amorphous InGaZnO4, O atom (neighbours Zn at 1.90 Å (which has 4 O), Zn at 1.97 Å (5 O), In at 2.11 Å (6 O), Zn at 2.26 Å (5 O)), defect-free, quenched sample 3 by HSE06 ΔSCF on r2SCAN geometries (remark: not checked against measurements; a learned potential made the glass) => ΔBE(O 1s) relative to the O mean in the defect-free film -0.81 eV